Simulation summary

NaNi6Ge4 [R-3m], slab: large by DFT-r2SCAN (remark: −1.64 eV on another face) => COOH adsorption energy (r2SCAN) -0.91 eV
Laves phase Fe3U2Ge(0001) [P6_3/mmc] by DFT-r2SCAN => COOH adsorption energy (r2SCAN) -1.63 eV, HCOO adsorption energy (r2SCAN) -2.86 eV, r2SCAN adsorption energy difference (COOH minus HCOO) 1.232 eV